DFT results

compound & case & method & remark & shortest Co-Ti distance from the solute [Å] & shortest Co-Mo distance from the solute [Å] & Hirshfeld magnetic moment of the Co solute [μB] & Voronoi volume of the Co solute [Å³] \\
\hline
Co segregated to the coincidence interface between Mo(110) and Ti(0001) & most stable site, one solute atom per 1.05 nm², matched at 15:14 surface cells, rotated by 0.4°, Ti strained by 1.4% and -0.6% & r2SCAN meta-GGA & an idealized interface, with no sites tried inside the Ti; the partner has distorted & 2.43 & 2.63 & 1.04 & 14.2 \\